Within r²SCAN, tantalum on the yttrium site (Ta_Y) in orthorhombic YIr2Si2 (Cmme) (site fraction 1/6) is found to have a lattice parameter a of 5.790 Å, a unit-cell parameter b of 5.794 Å, a c lattice constant of 9.756 Å, an average distance from the impurity site to the 16 nearest atoms of 3.133 Å and a volumetric strain based on volume per atom of -1.490 %.
Within r²SCAN, Y2Pd6P3 (P31m) is found to have a lattice parameter a of 7.240 Å and a c lattice constant of 4.131 Å.